First-principles data

Within DFT-HSE06, a Si vacancy near the interface of nitrided SiO2 on Si0.75Ge0.25(110) strained to Si (8.5 Å deep in Si0.75Ge0.25 from interface 1, site coordinated by 3 Ge and 1 Si) (remark: one site in one model; this method missed its lab check) is found to have a position of the vertical 0 → -1 level above the top of the valence band of Si0.75Ge0.25 of 0.68 eV, a relaxation energy after the vertical transition from charge 0 to -1 of 0.15 eV, a position of the vertical -1 → 0 level above the top of the valence band of Si0.75Ge0.25 of 0.34 eV, a relaxation energy after the vertical transition from charge -1 to 0 of 0.19 eV and a ΔQ between the relaxed geometries of charge states 0 and -1 of 12.7 amu^½ Å.
a Ge vacancy near the interface of HfO2/SiO2 on Si0.75Ge0.25(001) pseudomorphically strained to Si (Si0.75Ge0.25 side of interface 4, 1.7 Å in, lower Si0.75Ge0.25 (001) face against SiO2, 4 Si first neighbours) was studied in DFT-HSE06 (remark: one site in one model; one charge is only metastable; the defect moves or rebonds away from this site; includes a wider rearrangement of the stack; this method missed its lab check; includes rebonding), where its position of the vertical +1 → 0 level above the top of the valence band of Si0.75Ge0.25 equals 0.47 eV, its relaxation energy after the vertical transition from charge +1 to 0 equals 1.52 eV and its ΔQ between the relaxed geometries of charge states +1 and 0 equals 10.8 amu^½ Å.